Crystal & Space group & Functional & Volume [Å3/atom] \\
\hline
tetragonal CaPt2Au4 & I4/mmm, tetragonal & r2SCAN & 18.6 \\